Compound & Symmetry & System & Functional & Remark & Result \\
\hline
CuAu-I-type Ga2SbAs & - & -0.8% (100) biaxial strain & optB88-vdW & - & energy relative to the unstrained cell 1.174 meV/atom; mean in-plane stress, positive in tension -0.899 GPa \\
orthorhombic Sc4AlN5 & Immm & +0.8% (010) biaxial strain & PET-MAD-S 1.6 (machine-learned potential) & - & energy relative to the unstrained cell 2.019 meV/atom; mean in-plane stress, positive in tension 3.656 GPa \\
Hf2ZrSSe5 & P3m1 & +1.6% biaxial strain in the (0001) plane & MACE-MPA-0+D3(BJ) (machine-learned potential) & - & energy relative to the unstrained cell 4.852 meV/atom; mean in-plane stress, positive in tension 1.977 GPa \\
orthorhombic Ca2In & Pnma & +2% biaxial strain in (001), no Poisson relaxation & PET-OMAD-S (machine-learned potential) & - & energy relative to the unstrained cell 5.118 meV/atom; mean in-plane stress, positive in tension 1.272 GPa \\
rhombohedral Ge3SiO8 & R-3 & +2.4% (0001) biaxial strain & rigid-ion Morse (force field) & - & energy relative to the unstrained cell 15.10 meV/atom; mean in-plane stress, positive in tension 11.12 GPa \\
Cd2Hg2S2TeSe & Pm & +1.6% uniaxial strain along [001] & Stillinger-Weber (force field) & - & energy relative to the unstrained cell 1.504 meV/atom; uniaxial stress, positive in tension 1.091 GPa \\
rhombohedral ZnSnO3 & R3m & +1.2% (0001) biaxial strain & rev-vdW-DF2 & - & energy relative to the unstrained cell 1.792 meV/atom; mean in-plane stress, positive in tension 2.162 GPa \\
rhombohedral In2Ga2Sb3P & R3m & +2% (0001) biaxial strain & PBEsol+D3(BJ) & doubtful: it includes the strain energy of another functional's geometry & energy relative to the unstrained cell 27.29 meV/atom \\
trigonal Ga3AlN4 & P3m1 & +1% biaxial strain in (0001), no Poisson relaxation & PET-OMat-S (machine-learned potential) & - & energy relative to the unstrained cell 3.149 meV/atom; mean in-plane stress, positive in tension 4.325 GPa \\
orthorhombic FePtPdNi & Pmmm & +2% (001) biaxial strain & MACE-MPA-0 (machine-learned potential) & - & energy relative to the unstrained cell 7.300 meV/atom; mean in-plane stress, positive in tension 4.082 GPa \\
orthorhombic SnGeTi2O8 & Pmmm & +0.8% strain applied along the [001] axis & MS2 & doubtful: it includes the strain energy of another functional's geometry & energy relative to the unstrained cell 0.504 meV/atom \\
Hf2Zr2Se4Te3S & - & 2D form, uniaxial ε = +2% along the shortest lattice translation & DFT-PBE & - & energy relative to the unstrained cell 2.341 meV/atom; uniaxial stress, positive in tension 0.917 N/m \\
trigonal CaBe2CS & P3m1 & +3.6% (0001) biaxial strain & DFT-PBE & - & energy relative to the unstrained cell 20.92 meV/atom; mean in-plane stress, positive in tension 6.773 GPa \\
cubic ZnIn2S4 & Fd-3m & +1.6% [111] uniaxial strain, lateral dimensions fixed & PET-OMAD-S (machine-learned potential) & - & energy relative to the unstrained cell 2.199 meV/atom; uniaxial stress, positive in tension 2.068 GPa \\
rhombohedral Ag2TaNbO6 & R3 & +2% biaxial strain in (0001), no Poisson relaxation & PET-OMat-S+D3(BJ) (machine-learned potential) & - & energy relative to the unstrained cell 9.371 meV/atom; mean in-plane stress, positive in tension 5.734 GPa \\
4H diamond (C) & P63/mmc & +0.8% uniaxial strain along [0001] & SCC-DFTB (tight binding) & - & energy relative to the unstrained cell 1.567 meV/atom; uniaxial stress, positive in tension 11.02 GPa \\
tetragonal HfZrSi2O8 & I-4m2 & +0.5% (110) biaxial strain & PET-OMat-S (machine-learned potential) & - & energy relative to the unstrained cell 0.544 meV/atom; mean in-plane stress, positive in tension 1.571 GPa \\
tetragonal Pt2Cu3Al5 & P4/mmm & +0.75% (001) biaxial strain & PET-OMat-S (machine-learned potential) & - & energy relative to the unstrained cell 0.603 meV/atom; mean in-plane stress, positive in tension 0.941 GPa \\
tetragonal Hg2STe & P-4m2 & -1% (001) biaxial strain & Stillinger-Weber (force field) & - & energy relative to the unstrained cell 0.866 meV/atom; mean in-plane stress, positive in tension -0.471 GPa \\
WMoS4 & P-6m2 & +2% uniaxial strain along [11-20], other dimensions held & PET-OMAD-S+D3(BJ) (machine-learned potential) & - & energy relative to the unstrained cell 5.028 meV/atom; uniaxial stress, positive in tension 4.807 GPa \\
CuAl2-type Zr2Ni & - & -1.5% (100) biaxial strain & CHGNet 0.3.0 (machine-learned potential) & - & energy relative to the unstrained cell 1.186 meV/atom; mean in-plane stress, positive in tension -0.630 GPa \\
tetragonal K2SnBr6 & - & -2.4% (001) biaxial strain & MACE-MPA-0 (machine-learned potential) & - & energy relative to the unstrained cell 1.459 meV/atom; mean in-plane stress, positive in tension -0.266 GPa \\
MnP-type NiSi & - & -2.4% biaxial strain in (010), no Poisson relaxation & DFT (LDA) & doubtful & energy relative to the unstrained cell 18.00 meV/atom \\
cubic Mg3ZnO4 & Pm-3m & +0.8% (001) biaxial strain & rigid-ion Morse (force field) & - & energy relative to the unstrained cell 1.198 meV/atom; mean in-plane stress, positive in tension 2.488 GPa \\
rhombohedral MgSiN2 & R3m & +3% (0001) biaxial strain & DFT-PBE & - & energy relative to the unstrained cell 21.53 meV/atom; mean in-plane stress, positive in tension 9.929 GPa \\
wurtzite MgO & P63mc & +3.6% shear strain between [1-100] and [0001] & rigid-ion Morse (force field) & - & energy relative to the unstrained cell 1.986 meV/atom; shear stress 1.466 GPa \\
monoclinic Ca2VN3 & C2/c & +0.75% (001) biaxial strain & DFT-PBEsol & - & energy relative to the unstrained cell 0.896 meV/atom; mean in-plane stress, positive in tension 1.400 GPa \\
rhombohedral MgCaO2 & R-3m & -1% (11-20) biaxial strain & CHGNet 0.3.0 (machine-learned potential) & - & energy relative to the unstrained cell 1.564 meV/atom; mean in-plane stress, positive in tension -2.179 GPa \\
Ru2SnSeS2 & Pc & +1% biaxial strain in the (010) plane & SevenNet-0+D3(BJ) (machine-learned potential) & - & energy relative to the unstrained cell 1.162 meV/atom; mean in-plane stress, positive in tension 1.065 GPa \\
rhombohedral La4Ti3O12 & R-3 & -2.25% biaxial strain in (0001), no Poisson relaxation & DFT-PBEsol & - & energy relative to the unstrained cell 17.69 meV/atom; mean in-plane stress, positive in tension -10.53 GPa \\
chalcopyrite CuGaS2 & I-42d & +2.4% biaxial strain in (100), no Poisson relaxation & DFT-r2SCAN & - & energy relative to the unstrained cell 11.26 meV/atom; mean in-plane stress, positive in tension 4.046 GPa \\
rhombohedral Sn3Ge7 & R3m & +2.25% (0001) biaxial strain & GFN1-xTB (tight binding) & - & energy relative to the unstrained cell 7.985 meV/atom; mean in-plane stress, positive in tension 2.090 GPa \\